Computed values

With DFT (r2SCAN), we obtain for an Y10Ga3Sb3(10-11) slab in P-62m, no. 189 (outermost layer Y, subsurface Y and Ga and, on the other side, outermost layer YSb, subsurface YGa) an avg. surface energy γ_s of 1.15 J m-2 and an average isotropic surface stress (positive = tensile) of 1.1 N/m.